DFT results

the gas-phase reaction RuF3 + SiH4 → RuHF2 + SiH3F by CCSD(T)//PBE0-D3(BJ) (remark: not checked against measurements) => reaction enthalpy at 298 K -177.2 kJ/mol
non-crystalline In–Ga–Zn oxide with [In]:[Ga]:[Zn] = 2:2:1, O atom (bonded to 1 In, 1 Ga and 1 Zn at 1.83 to 2.10 Å), no defects, quench #8 by LAK on r²SCAN geometries (remark: such values missed their lab check; a learned potential made the glass) => quadrupole coupling C_Q of ¹⁷O 3.78 MHz
rhodium silicide (RhSi) in Pnma, Cu_Si defect by DFT (PBEsol) (remark: not checked against measurements) => formation energy relative to that of Cu's most stable site (extreme Rh-rich limit, where a native defect costs no energy) 0.00 eV, formation energy relative to that of Cu's most stable site (extreme Si-rich limit, where a native defect costs no energy) 3.54 eV, formation energy relative to that of Cu's most stable site (chemical potentials midway between their two extremes) 0.53 eV
monoclinic As2Se3 in P21/c, interstitial Mo, with the pure elements as reservoirs by rev-vdW-DF2 with HSE06 band edges (remark: a lower state may be missing; not checked against measurements) => formation energy with Fermi level in mid gap 1.14 eV, most stable charge with Fermi level in mid gap 0.00 e
polar Pca2₁ phase of Hf0.5Zr0.5O2 with 6.25 cat.% Ce, coherently strained (001) film, +3% biaxial, disorder represented by one Hf15Zr15Ce2O64 quasirandom cell, single ferroelectric domain, 1-axis long, 3-axis parallel to the fluorite-referenced polarization by DFT (PBEsol) (remark: not checked against measurements) => piezoelectric constant e33 -2.56 C/m², piezoelectric constant e31 -3.95 C/m², piezoelectric constant e32 -2.37 C/m², piezoelectric constant e15 -0.75 C/m², piezoelectric constant e24 0.35 C/m²
clean Ni(111), ordered monolayer of the thiol C4H10S (R-SH → RS* + ½ H2, R = butyl), coverage 4.81 molecules nm⁻², 1 per surface cell by optB88-vdW on rev-vdW-DF2 geometries (remark: not checked against measurements; noisy by about 0.05 eV) => work function of the uncoated surface 5.38 eV
two-atom system of uncharged Br and Au in free space, lowest-energy state found, zero impact parameter, as a function of c.m. collision energy by scalar-relativistic ωB97M-V (remark: not checked against measurements) => distance of closest approach (at 1000 eV) 0.699 Å, distance of closest approach (at 3000 eV) 0.513 Å
non-crystalline In–Ga–Zn oxide with [In]:[Ga]:[Zn] = 3:1:1, O atom (bonded to 3 In and 1 Zn at 2.01 to 2.47 Å), no defects, quench #3 by DFT (r2SCAN) (remark: such values missed their lab check; a learned potential made the glass) => quadrupole coupling C_Q of ¹⁷O -1.91 MHz, field-gradient asymmetry η 0.26
AlN in P63mc, ordered alloy with B on 1 of 2 Al sites, wurtzite structure, neutral AlBN2 cell of symmetry P3m1, B fills whole (0001) planes by RPBE => mean lattice constant a (of the host's cell) 2.888 Å, mean lattice constant c (of the host's cell) 4.703 Å
a-InGaZnO4 (cooling rate 270 K/ps), In atom (bonded to 4 O; 3.66 Å from the defect) at an O vacancy (charge +2; the missing O was bonded to 1 In, 1 Ga and 1 Zn; nearest metals In at 1.9 Å, Zn at 2.0 Å, Ga at 2.5 Å, Ga at 3.1 Å and Ga at 3.3 Å) by HSE06 on r²SCAN geometries (remark: such values missed their lab check, which had only other elements; a learned potential made the glass) => quadrupole coupling C_Q of ¹¹⁵In 297 MHz
bare anatase TiO2(101), ordered monolayer of the sulfonic acid C18H38O3S (R-SO3H → RSO3* + H*, R = octadecyl, H* on a surface anion), 5.17 molecules per nm², 2 per cell by rev-vdW-DF2 (remark: not checked against measurements) => reaction energy per molecule (from the uncoated surface and the gas, negative if favourable) -2.90 eV, reaction energy per area (from the uncoated surface and the gas, negative if favourable) -15.0 eV/nm²
Al(CH3CH(CH2)CH3)2(dmap) adsorbed on Al/Ni-terminated NiAl(110), dmap: 1-dimethylamino-2-propoxide by rev-vdW-DF2 => zero-point energy change on adsorption -0.02 eV, net Bader charge on the adsorbate -0.35 e, work function change on adsorption (one adsorbate per 1.64 nm²) -0.82 eV, highest harmonic wavenumber of the adsorbate 3027 cm-1
clean Ru(0001), reaction SiMe3* → SiMe2* + Me* (further dissociation; following SiMe3(NMe2) → SiMe3* + NMe2*; the grafted Si is bonded to three Ru of the surface), 1.01 nm² supercell by r²SCAN+rVV10 => Bader charge of the reacting Ru atom at the transition state -0.04 e, Bader charge of the reacting Si atom at the transition state 2.00 e, Bader charge of the reacting C atom at the transition state -0.48 e
rhodium (Rh) in Fm-3m, free-standing 0.76 nm thick (100) film, 4 layers of atoms, upper face decorated with ordered chlorine adatoms at an areal density of 6.9 nm⁻² by DFT (r2SCAN) => relaxed interlayer spacing (layers 1 and 2 from the top) 1.885 Å, relaxed interlayer spacing (layers 2 and 3 from the top) 1.903 Å, relaxed interlayer spacing (layers 3 and 4 from the top) 1.829 Å
Sc-doped rutile TiO2 with 2 Sc replacing Ti and 1 O vacancy per 16 formula units, space group P1, lowest-energy configuration sampled, fully relaxed at zero pressure, a ≤ b in the parent rutile frame by PBEsol on r²SCAN+rVV10 geometries (remark: not checked against measurements; the rutile cell can't hold a distortion that may lower it) => mean Born effective charge of Ti along a 5.72 e, mean Born effective charge of Ti along b 5.72 e, mean Born effective charge of Ti along c 6.91 e, mean Born effective charge of Sc along a 4.28 e, mean Born effective charge of Sc along b 4.27 e, mean Born effective charge of Sc along c 5.07 e
Mo(110), with half a layer of O in threefold hollows (2×1), Ga atom (bonded to 3 C, and to O of the surface) of intact adsorbed GaEt3, coverage 0.89 per nm² by r²SCAN on r²SCAN+rVV10 geometries (remark: at best metastable, as a reacted form is lower) => Bader charge of Ga (ground state) 1.30 e, Bader charge of Ga (with the core hole, counting its charge) 1.55 e, adsorbate's gain of Bader electrons with the core hole (which overstates the charge transfer) 0.38
cluster of 2 Pt atoms on Ti(0001), lowest-energy geometry found, no chemical reaction with the support by DFT (PBEsol) (remark: the same calculation in r2SCAN+rVV10 missed its lab check; includes a change of the slab's own moment; the program warned about an electronic state; the slab's magnetism may be an artefact) => binding energy per atom against isolated adatoms (positive if bound) -0.07 eV, energy to detach one atom as an isolated adatom -0.14 eV, energy per atom relative to the bulk metal -1.42 eV, binding energy per atom against free atoms (positive if bound) 7.84 eV
two-atom system of uncharged Ca and Co in free space, lowest-lying state found, unrestricted orbitals by scalar-relativistic r²SCAN => expectation value of S² (0.5 Å apart) 0.78, expectation value of S² (0.6 Å apart) 0.75, expectation value of S² (0.7 Å apart) 0.75, expectation value of S² (0.8 Å apart) 0.75, expectation value of S² (0.9 Å apart) 0.75, expectation value of S² (1 Å apart) 0.75
the product complex of the gas-phase abstraction Ni(dmap)2 + OH → Ni(CH3N(CH3)CH2C(CH3)O)(dmap) + H2O, doublet; dmap: 1-dimethylamino-2-propoxide by ωB97X-D3(BJ) => entropy at 298 K and 1 bar relative to the separated reactants -92.4 J/(mol K), total Hirshfeld charge on the first reactant's atoms 0.22 e, net spin population on the first reactant's atoms 1.00
cubic yttrium oxide in Ia-3, Ni_Y defect, lowest-energy structure taken separately for each charge by DFT (r2SCAN) (remark: the supercell may bias an open shell's anisotropy; not checked against measurements) => lowest principal value of the elastic dipole (positive if it expands the crystal) (charge -1, Fermi level at the valence band top) -8.3 eV, middle principal value of the elastic dipole (positive if it expands the crystal) (charge -1, Fermi level at the valence band top) -8.3 eV, highest principal value of the elastic dipole (positive if it expands the crystal) (charge -1, Fermi level at the valence band top) -4.1 eV
TaBr* + H* → Ta* + HBr* on TaSi2 (10-12), Si-terminated surface by harmonic transition-state theory on RPBE//rev-vdW-DF2 (remark: the saddle is mainly another motion than the bond's breaking) => log10 of the forward rate constant in s⁻¹ (200 °C, per site at unit coverages) -14.2, log10 of the forward rate constant in s⁻¹ (300 °C, per site at unit coverages) -9.2, log10 of the forward rate constant in s⁻¹ (400 °C, per site at unit coverages) -5.6, log10 of the backward rate constant in s⁻¹ (300 °C, per site at unit coverages) 13.1
gaseous Rh(acac)3⁻, doublet, anion of: tris(acetylacetonato)rhodium by ωB97X-D3(BJ) => Hirshfeld charge on the Rh atom 0.48 e, least positive Hirshfeld charge on one acetylacetonato ligand -0.53 e, most positive Hirshfeld charge on one acetylacetonato ligand -0.41 e, Hirshfeld spin population on the Rh atom 0.84, lowest Hirshfeld spin population on one acetylacetonato ligand 0.01, highest Hirshfeld spin population on one acetylacetonato ligand 0.07
non-crystalline In–Ga–Zn oxide with [In]:[Ga]:[Zn] = 1:3:6, O atom (neighbours Ga at 1.84 Å (which has 4 O), Zn at 1.89 Å (3 O), In at 2.06 Å (5 O); 2.56 Å from the defect) at an O vacancy (charge +2; the missing O was bonded to 1 In and 3 Zn; nearest metals Zn at 2.2 Å, In at 2.4 Å, Zn at 2.8 Å, Ga at 3.0 Å and Zn at 3.0 Å) by LAK with a full core hole on r²SCAN geometries (remark: such values missed their lab check; a learned potential made the glass) => shift of the onset of the O K-edge absorption (relative to the same atom without the defect) 0.21 eV, shift of the centroid of the O K-edge absorption (relative to the same atom without the defect) -0.27 eV
diamond cubic silicon, Ga_Si-Co_i, lowest-energy structure taken separately for each charge by hybrid DFT (HSE06) => lowest principal value of the elastic dipole (positive if it expands the crystal) (charge 0) 3.8 eV, middle principal value of the elastic dipole (positive if it expands the crystal) (charge 0) 3.8 eV, highest principal value of the elastic dipole (positive if it expands the crystal) (charge 0) 5.0 eV